Calculated properties

Task: estimate the HSE06 (relaxed in HSE06) result for one added water molecule (whole or as two hydroxyls) in amorphous In-Ga-Zn oxide (In:Ga:Zn = 2:1:2) (at a site beside a void where it rests at charge 0 as two hydroxyls, with O bonded to Ga at 1.85 Å, Zn at 1.97 Å, and O bonded to Zn at 2.01 Å, In at 2.13 Å) (remark: a learned potential made the glass; not checked against measurements, and a related check on crystals missed; one site in one model).
Answer: energy of two hydroxyls relative to the intact molecule -0.44 eV

Task: estimate the HSE06 on r²SCAN geometries result for a Zn atom (bonded to 4 O; 2.98 Å from the defect) at an O vacancy (charge 0; the missing O was bonded to 2 In and 2 Zn; nearest metals In at 1.5 Å, In at 2.0 Å, Zn at 2.5 Å, Zn at 2.9 Å and Zn at 3.0 Å) in amorphous In-Zn oxide (In:Zn = 1:3) (remark: such values missed their lab check; a learned potential made the glass; includes a lasting rearrangement of the glass).
Answer: ⁶⁷Zn C_Q 25.2 MHz

Q: What does DFT (r2SCAN) give for Ge (Fd-3m) with V on 1.56% of the Ge sites (6.8×10²⁰ cm⁻³) (periodic array of neutral dopants, at the undoped r2SCAN lattice, no spin-orbit coupling, conduction band edge taken at L) (remark: not checked against measurements)?
A: The energy shift of the lowest minority-spin split CBM level relative to the undoped host is -0.019 eV, the share of the minority-spin CBM spectral weight carried by the lowest split level is 7 %, the doping-induced shift of the second-lowest level of the split conduction band edge (minority spin) is 0.069 eV, the minority-spin spectral weight of the second-lowest level of the split conduction band edge is 69 %, the minority-spin doping-induced shift of the third-lowest split conduction band edge level is 0.345 eV and the percentage spectral weight of the third-lowest split CBM level, minority-spin channel is 10 %.

Q: What does r²SCAN ΔSCF on r²SCAN+rVV10 geometries give for a W atom (bonded to 6 F, and to O of the surface) of intact adsorbed WF6 on amorphous HfO$_2$ bearing 6.7 fluorine atoms per square nanometer (coverage 0.84 per nm²) (remark: not checked against measurements; one small patch, and a learned potential made the glass; the surface is metastable, as it has a lower form; a bond of the surface opens; less sure, as electrons probably drifted into a level that the hole pulls down; less sure for a transition metal in a compound)?
A: The W 4f7/2 core-level shift with respect to W bound to 6 F atoms in gaseous WF$_6$ is -3.03 eV and the W 4f7/2 core-level shift minus its initial-state part, relative to W bonded to 6 F in gas-phase WF$_6$ is -1.93 eV.

Task: estimate the HSE06+D3(BJ)//r²SCAN+rVV10 result for Al_6 cluster on 1L-MoTe$_2$ (lowest form found, unreacted with the surface) (remark: the same calculation in r2SCAN+rVV10 missed its lab check).
Answer: binding energy per atom relative to isolated adatoms (positive = bound) 0.63 eV, mean adsorption energy per atom relative to free atoms (positive = exothermic) 2.46 eV and fragmentation energy into adsorbed clusters of 4 and 2 atoms 2.10 eV

Task: estimate the LAK on r²SCAN geometries result for an O atom (bonded to 2 In, 1 Ga and 1 Zn; to 2 In and 1 Ga without the defect; 3.47 Å from the defect) at an O vacancy holding two H (charge +2; as one H on metal and a hydroxyl; the missing O was bonded to 2 In, 1 Ga and 1 Zn; nearest metals Zn at 1.8 Å, Ga at 1.9 Å, In at 2.8 Å, In at 2.8 Å and In at 3.2 Å) in amorphous 3:2:1 indium-gallium-zinc oxide (remark: such values missed their lab check; a learned potential made the glass).
Answer: ¹⁷O quadrupolar coupling constant C_Q 2.89 MHz

Task: estimate the rev-vdW-DF2//r²SCAN+rVV10 result for the etch step *Ta + *Cl → TaCl(g) (the Ta is an adatom, and takes Cl from the terrace) on Ta(110) with its terrace covered by 0.8 Cl per nm² (1.23 nm² cell) (remark: not checked against measurements; its electronic state is in doubt; the open-shell product is less sure).
Answer: reaction energy including product desorption 7.04 eV, ΔE$_{des}$ of the gaseous product 6.59 eV and product desorption energy, starting from its lowest-energy adsorption mode found 6.61 eV

Task: estimate the transition-state theory on HSE06-D3(BJ)//r²SCAN+rVV10 with a CCSD(T) cluster correction result for the reaction O-H* + O-Al(OH)2* → (O)2Al(OH)* + H2O (condensation; following O-H* + AlMe3 → O-AlMe2* + CH4 and then O-AlMe2* + H2O → O-AlMe(OH)* + CH4 and then O-AlMe(OH)* + H2O → O-Al(OH)2* + CH4; the grafted Al is bonded to one O and one OH of the surface) on amorphous SiO2 with 4.1 OH per nm² (1.45 nm² cell) (remark: not checked against measurements; one patch of a glass that a learned potential made; the products lie above the transition state).
Answer: decimal log of the per-second rate constant for surmounting the reaction barrier at 100 °C 3.7, decimal log of the per-second rate constant for surmounting the reaction barrier at 200 °C 5.5, decimal log of the per-second rate constant for surmounting the reaction barrier at 300 °C 6.7 and decimal log of the per-second rate constant for surmounting the reaction barrier at 400 °C 7.6

Task: estimate the DFT (r2SCAN) result for a Zn atom (bonded to 4 O; 3.96 Å from the defect) at interstitial H (charge +1; as a hydroxyl; nearest metals Zn at 2.5 Å, Zn at 2.5 Å, In at 2.6 Å, Zn at 2.9 Å and Zn at 2.9 Å) in indium zinc oxide (amorphous, 1 In per 1 Zn) (remark: such values missed their lab check; a learned potential made the glass).
Answer: ⁶⁷Zn C_Q -26.2 MHz and η (EFG) 0.55

Task: estimate the LC-ωPBE-D3(BJ)/SMD//B3LYP-D4 result for aqueous-phase Ge–Si bond scission by HF + H$_3$O⁺ in the SiGe model cluster Ge(SiH$_3$)$_2$(OH)-SiH$_3$ (3 further explicit waters, etchant at 1 mol/L, its parts already together, an alternative to the lowest path found, dissociative path) (remark: this method missed its lab check; rough, as a constrained structure stands in for a saddle; ωB97M-V's barriers for Ge and SiGe are far above those from measured etch rates).
Answer: Gibbs free energy of activation ΔG‡ at 25 °C for the greatest climb from the reactants or any previously reached minimum 181.9 kJ mol⁻¹

Q: What does r²SCAN+rVV10 give for the reaction Si-N + HBr → Si-Br + H-N of one molecule with one Si-N bond in amorphous phase of Hf$_2$Si$_2$O$_5$N$_2$ (at the bond with the lowest transition state found) (remark: barely checked against measurements; a learned potential made the glass; probably about 0.2 eV too low, to judge by coupled cluster on molecules; the search is unsure in glasses with a metal; the molecule may have easier ways to react; the attacked bond doesn't fully break; a higher saddle may lie on the way; includes the molecule's move from another atom, where it may react more easily)?
A: The barrier to reaction from the molecule's energetically most favourable state beside the bond is 0.41 eV.

Q: What does optB86b-vdW on r²SCAN geometries give for chromium diffusing by the vacancy mechanism in ZrB$_2$ (zirconium boride) [P6/mmm] (on Zr's site, paired with a vacancy of Zr)?
A: The Cr magnetic moment at the saddle point is 0.9 μB.

Task: estimate the ωB97M-V//ωB97X-D3(BJ) result for gaseous MgCp(OSiMe3) (name: (cyclopentadienyl)(trimethylsiloxo)magnesium).
Answer: cation relaxation energy (E$_{rearranged}$ − E$_{neutral}$ geometry) -0.42 eV

Task: estimate the HSE06 on r²SCAN geometries result for a Ga atom (neighbours O at 1.82, 1.86, 1.88 and 1.92 Å; nearest metal Zn at 2.94 Å; 3.13 Å from the defect) at interstitial H (charge +1; as a hydroxyl; nearest metals Ga at 2.4 Å, Zn at 2.6 Å, Ga at 2.6 Å, Zn at 3.1 Å and Ga at 3.1 Å) in amorphous Ga-Zn oxide (Ga:Zn = 5:1) (remark: such values missed their lab check; a learned potential made the glass; includes a lasting rearrangement of the glass).
Answer: C_Q(⁷¹Ga) -14.3 MHz and η (EFG) 0.80

Task: estimate the DFT (r2SCAN) result for an O atom (bonded to 2 In and 1 Zn; 3.19 Å from the defect) at an O vacancy holding one H (charge +1; as H on metal; the missing O was bonded to 2 In and 2 Zn; nearest metals Zn at 1.8 Å, In at 2.2 Å, In at 2.2 Å, Zn at 2.9 Å and Zn at 3.5 Å) in amorphous 5:1:3 indium-gallium-zinc oxide (remark: such values missed their lab check; a learned potential made the glass).
Answer: ¹⁷O quadrupolar coupling constant C_Q 5.21 MHz and η (EFG) 0.51

Q: What does HSE06 + transition-state theory with r²SCAN prefactors give for a-In-W-O (In:W = 5:1) containing an H_i defect (mean over samples) (remark: a learned potential made the glass; the activation energy is too high, to judge by measurements on In-Ga-Zn oxides)?
A: The trap-limited defect diffusivity at 100 °C as log10(D in cm²/s), E$_F$ at the CBM, trapping in charge state -1 is -18.9, the trap-limited defect diffusivity at 200 °C as log10(D in cm²/s), E$_F$ at the CBM, trapping in charge state -1 is -15.2, the trap-limited defect diffusivity at 300 °C as log10(D in cm²/s), E$_F$ at the CBM, trapping in charge state -1 is -12.7 and the trap-limited defect diffusivity at 400 °C as log10(D in cm²/s), E$_F$ at the CBM, trapping in charge state -1 is -11.0.